HSE06 run on Hg2SSe (space group P-4m2) finished: theoretical band gap Eg = 0.0 eV